Task: estimate the LAK result for Rb2CdZnSb2 in P-6m2.
Answer: mean atomic volume 37.7 Å3/atom

Q: What does PBEsol give for NiV<sub>4</sub> in Fmmm?
A: The mean atomic volume is 12.4 Å3/atom.